Formula & Space group & Case & Functional & Ionization energy [eV] \\
\hline
(010) monoclinic Cs$_{2}$O$_{7}$U$_{2}$ surface & C2/m & outermost layer Cs2O7U2, subsurface Cs2O7U2, from the bulk band edges & r²SCAN & 4.57 \\